DFT results

Calculations on Ba2H3NO6 (P-62m) (+2% [0001] uniaxial strain, lateral dimensions fixed) with PBE+D4 yield an electron effective mass m* of 4.07 m_e.
With GGA-PBEsol, we obtain for Ba2NiB6O12 (R-3) (remark: doubtful) an electron effective mass m* of 5.06 m_e.
With GGA-PBEsol, we obtain for HfSnO4 (Pmn2_1) (at 2 GPa) an electron effective mass m* of 0.34 m_e.
With TPSS, we obtain for NaCl-type NaH (-2.4% uniaxial strain parallel to [001]) an electron effective mass m* of 0.48 m_e.
With GGA-PBE, we obtain for Mg6ZnS7 (R-3m) (+0.75% uniaxial strain parallel to [0001]) an electron effective mass m* of 0.41 m_e.
With r²SCAN+D3(BJ), we obtain for S (P3221) (+0.75% biaxial strain in the (0001) plane) an electron effective mass m* of 0.67 m_e.
Calculations on La4N3F3 (P2/m) with r2SCAN meta-GGA yield an electron effective mass m* of 0.66 m_e.
Calculations on InGaAl2N4 (Pm) ((001) in-plane biaxial strain of +1%) with WC yield an electron effective mass m* of 0.20 m_e.
With GGA-PBEsol, we obtain for ScInAl2O6 (Cm) an electron effective mass m* of 0.38 m_e.
With GLLB-SC, we obtain for Cs2Al2SO3 (R-3m) an electron effective mass m* of 0.39 m_e.
Calculations on Sr2HfSnO6 (P4/m) (-0.8% uniaxial strain along [100]) with GGA-PBE (remark: doubtful) yield an electron effective mass m* of 0.47 m_e.
Calculations on α-Si3N4 (P31c) ((11-20) in-plane biaxial strain of +0.5%) with GFN1-xTB (tight binding) yield an electron effective mass m* of 0.90 m_e. As measured, Si3N4 (amorphous) has an electron mass of 0.5 m_e (film, approximate value).
Calculations on InS (C2/m) (on the lattice of InSe) with PBE+D3(BJ) yield an electron effective mass m* of 0.31 m_e. As measured, unstrained InS (orthorhombic, Pnnm) has an electron mass of 0.4 m_e.
Calculations on AlBN2 (Cm) (at 12 GPa) with DFT-LDA yield an electron effective mass m* of 1.10 m_e.
With GGA-PBE, we obtain for Pb3Hg2ZnTe6 (P3m1) an electron effective mass m* of 0.15 m_e.
With GGA-PBE, we obtain for Zr5SiN8 (R-3m) an electron effective mass m* of 0.33 m_e.
With GGA-PBEsol, we obtain for PbF2 (P2_12_12_1) (shear strain of +2.25% between the [100] and [010] directions) an electron effective mass m* of 0.74 m_e.
Calculations on Pb2TiSnO6 (Amm2) with r2SCAN meta-GGA yield an electron effective mass m* of 0.37 m_e.
With DFT-LDA, we obtain for InGaSSe (P-6m2) an electron effective mass m* of 0.11 m_e.
With GFN1-xTB (tight binding), we obtain for a nanosheet of PtS2 (biaxial in-plane strain ε = +1%) an electron effective mass m* of 0.72 m_e.
With DFT-LDA, we obtain for CdSSe4 (Pmn2_1) (+0.8% uniaxial strain parallel to [100]) an electron effective mass m* of 0.37 m_e.
Calculations on Sc3YGaN5 (Cm) with GGA-PBE yield an electron effective mass m* of 0.28 m_e.
Calculations on MgHgIn4S8 (F-43m) ((110) biaxial strain, ε∥ = +4.5%, ε⊥ = 0) with r2SCAN meta-GGA yield an electron effective mass m* of 0.09 m_e.
With r²SCAN+rVV10, we obtain for Sn2BiNbO6 (Pmm2) an electron effective mass m* of 0.62 m_e.
With GGA-PBE, we obtain for a nanosheet of MoSTe (+2% uniaxial strain along the shortest lattice vector) an electron effective mass m* of 0.66 m_e.
Calculations on CSi5N8 (F-43m) with rSCAN yield an electron effective mass m* of 0.41 m_e.
With r2SCAN meta-GGA, we obtain for Sc4Y3N7 (C2/m) (remark: doubtful) an electron effective mass m* of 0.23 m_e.
Calculations on Ga4NP3 (P-4m2) (+4.5% shear strain between [100] and [001]) with GGA-PBE yield an electron effective mass m* of 0.08 m_e.
With PBEsol+D3, we obtain for Sn2S3Se (P3m1) an electron effective mass m* of 0.32 m_e.
With GGA-PBEsol, we obtain for Ba2SrTi3O9 (Cmmm) (at 5 GPa) an electron effective mass m* of 0.55 m_e.
Calculations on Na4SSe (P4/mmm) ((001) in-plane biaxial strain of +1%) with GGA-PBEsol yield an electron effective mass m* of 0.25 m_e.
With GGA-PBE, we obtain for YLaSi2O7 (C2) an electron effective mass m* of 0.60 m_e.